[r²SCAN+rVV10] Ni4AgSe8 (space group F-43m), +2.4% uniaxial strain along [111]: electronic DOS in a window of about ±0.4 eV centered on the Fermi energy = 0.546 states/eV per atom, strain energy per atom = 2.241 meV per atom, uniaxial stress (+ tensile, − compressive) = 1.579 GPa
[r2SCAN meta-GGA] MgSc4Co5 (space group P4/mmm): electronic DOS in a window of about ±0.2 eV centered on the Fermi energy = 0.377 states/eV per atom